First-principles data

## tetragonal TiV₄Pt₅ (No. 123)
HSE06 hybrid DFT results
theoretical band gap: 0.0 eV

## cubic AuInSn(110) slab (No. 216), d_slab = 4.7 Å
DFT (PBEsol) results
work function: 4.3 eV

## cubic Ti₂CrCo (No. 225), zirconium replacing titanium, 1 out of 16
PBEsol+DMFT results
remark: doubtful: the result may owe much to the strain of another method's geometry
largest lasting moment of a d shell in the paramagnet: 1.171 μB
largest instantaneous moment of a d shell: 2.244 μB

## trigonal CaRu₂O₆(112̄0) slab (No. 162), d_slab = 5.2 Å
SCAN+rVV10 results
ionization energy: 4.9 eV

## tetragonal Mn₄Co₅Ni (No. 123), neutral nickel vacancy, 40 atoms/cell
r2SCAN meta-GGA results
density of states within about 0.4 eV of the Fermi level: 0.881 states/eV per atom
spin polarisation near the Fermi level: 12.00 %
net spin moment of the cell: 79.48 μB
largest spin moment on one atom: 3.305 μB

## Pb3SeTe2 (P4/nmm), (110) surface, 9.6 Å film
r2SCAN meta-GGA results
ionization energy: 4.6 eV

## tetragonal CaCu₆Ge₂ (No. 123)
DFT (PBEsol) results
volume: 14 Å³ per atom

## hexagonal TiNi₂(101̄0) slab (No. 194), d_slab = 12.2 Å
DFT (PBEsol) results
work function: 4.2 eV